Cu4ZrS4 (I-42m) by MACE-MPA-0 (machine-learned potential) -> lowest ω_opt(Γ) (< 0 if imaginary) 73.09 cm^-1
Sc4RhInGa2 (R-3m) by MACE-MPA-0 (machine-learned potential) -> lowest ω_opt(Γ) (< 0 if imaginary) 13.51 cm^-1
Y3Au2Zn3 (Cmcm) by PET-OMAD-S (machine-learned potential) -> lowest ω_opt(Γ) (< 0 if imaginary) 36.64 cm^-1
HfPd4In3 (I4/mmm) by SevenNet-0 (machine-learned potential) (remark: doubtful: it relaxed to a cell whose proportions differ from the given one's by over 8%) -> lowest ω_opt(Γ) (< 0 if imaginary) 44.51 cm^-1
CaScHf2N4 (Imma) by DFT (PBEsol) -> lowest ω_opt(Γ) (< 0 if imaginary) 120.2 cm^-1
Y3Pt2Ga4 (C2/m) by PET-OMat-S (machine-learned potential) -> lowest ω_opt(Γ) (< 0 if imaginary) 54.94 cm^-1
SrOsO3 (C2/m) by MACE-MPA-0 (machine-learned potential) -> lowest ω_opt(Γ) (< 0 if imaginary) 85.28 cm^-1
RbNa2H3 (Immm) by MACE-MPA-0 (machine-learned potential) -> lowest ω_opt(Γ) (< 0 if imaginary) 73.32 cm^-1